1. CoGe4 (P3121), on the lattice of RuGe4: r2SCAN incompressibility 67 GPa
2. C15 LaFe2 (Fd-3m): PBEsol incompressibility 95 GPa
3. RhTi$_{3}$ (Cmcm): r2SCAN incompressibility 153 GPa
4. Pd5Ag2Sb (I4/mmm): PET-OMat-S (machine-learned potential) incompressibility 130 GPa
5. Rb$_{2}$SeCl$_{6}$ (Fm-3m): HSE06 incompressibility 12 GPa
6. SrMoS3 (Pm-3m): r2SCAN incompressibility 95 GPa
7. AuSrGe$_{2}$ (Cmcm): PET-MAD-S 1.6 (machine-learned potential) incompressibility 67 GPa
8. Li$_{8}$Ni (I4/mmm): MACE-MPA-0 (machine-learned potential) incompressibility 23 GPa
9. Pd$_{3}$Pt$_{2}$ (I4/mmm): r2SCAN incompressibility 220 GPa
10. Al$_{3}$LaMg$_{4}$ (P4/mmm): r2SCAN incompressibility 50 GPa
11. Ni$_{7}$Mn (R-3m), lattice fixed to that of MnPd$_{7}$: PBEsol incompressibility 23 GPa
12. Hf$_{2}$CN$_{4}$ (P-3m1): PBEsol incompressibility 181 GPa
13. NiFe$_{5}$Cr$_{2}$ (I4/mmm): PET-OMat-S (machine-learned potential) incompressibility 109 GPa
14. Bi2CF2 (P-3m1): SevenNet-0 (machine-learned potential) incompressibility 36 GPa
15. InNi$_{4}$Au (Cmmm): r2SCAN incompressibility 178 GPa
16. Ag$_{2}$Co$_{4}$WTi (P-4m2): MACE-MPA-0 (machine-learned potential) incompressibility 169 GPa